Calculated properties

Task: estimate the HSE06 result for Sc7NiCl12 [R-3] (remark: doubtful).
Answer: calculated largest gap near E_F 0.958 eV

Task: estimate the r²SCAN result for neutral Li at an interstitial site in Cd3Zn2S3Se2 [Imm2] (supercell of 30 atoms).
Answer: calculated largest gap near E_F 1.465 eV and calculated E_gap (HOMO-LUMO) 0.000 eV

Task: estimate the DD-RSH-CAM result for a neutral Ta vacancy in Ba2Ta2O7 [C2/m] (33-atom cell).
Answer: calculated largest gap near E_F 6.054 eV, calculated E_gap (HOMO-LUMO) 6.054 eV, total magnetic moment per cell 1 μB and max. atomic spin moment m_s 0.426 μB

Task: estimate the r2SCAN50 result for Ca on the Nb site in ζ-diniobium pentoxide (on 1 of 8 sublattice sites) (remark: doubtful).
Answer: calculated largest gap near E_F 5.880 eV
As measured, undoped Nb2O5 (phase not stated) has a band gap of 3.48 eV.

Q: What does r²SCAN give for Hf substituting for Lu in NaLuRuH6 [F-43m] (1 in 4) (remark: doubtful: the moment doesn't fit the electron count, so bands are partly filled on this k-mesh)?
A: The calculated largest gap near E_F is 2.786 eV and the calculated E_gap (HOMO-LUMO) is 0.000 eV.

Task: estimate the HSE06 result for V substituting for Zr in MgZrF6 [Fm-3m] (1 in 4) (remark: doubtful).
Answer: calculated largest gap near E_F 3.475 eV

Task: estimate the PBEsol result for Na2CrF4 [P21/c].
Answer: calculated largest gap near E_F 1.176 eV and calculated E_gap (HOMO-LUMO) 1.176 eV

Task: estimate the PBEsol result for RbGaPH [P3m1].
Answer: calculated largest gap near E_F 1.595 eV and calculated E_gap (HOMO-LUMO) 1.595 eV

Q: What does HISS+SOC give for K on the Cs site (site 1 of 3) in Cs3RbAg2Bi2 [Pm] (8.33% K substitution)?
A: The calculated largest gap near E_F is 1.110 eV and the calculated E_gap (HOMO-LUMO) is 1.110 eV.

Task: estimate the DD-RSH-CAM result for a neutral K vacancy (5-fold site) in K4ThO4 [C2/m] (27-atom cell).
Answer: calculated largest gap near E_F 2.289 eV, calculated E_gap (HOMO-LUMO) 1.023 eV, total magnetic moment per cell 1 μB and max. atomic spin moment m_s 0.319 μB

Q: What does LDA give for Na3MoCl6 (sodium hexachloromolybdate(III)) [P-31c]?
A: The calculated largest gap near E_F is 1.209 eV and the calculated E_gap (HOMO-LUMO) is 1.209 eV.

Q: What does DD-r2SCANH give for berndtite (stannic sulfide) [P-3m1]?
A: The calculated largest gap near E_F is 2.604 eV and the calculated E_gap (HOMO-LUMO) is 2.604 eV.
In experiments on it, the band gap is 2.22 eV (single crystal, n-type, grown by chlorine vapor transport).